Computed values

formula  symmetry  method  elastic stiffness c33 [GPa]  elastic stiffness c44 [GPa]  elastic stiffness c66 [GPa]  experiment
srebrodolskite (dicalcium ferrite)  -  PBE+U  198  61.3  58.5  -
rock salt hafnium carbide  Fm$\bar{3}$m  optB88-vdW  519  171  171  C44 180 GPa (B1 NaCl, 298 K)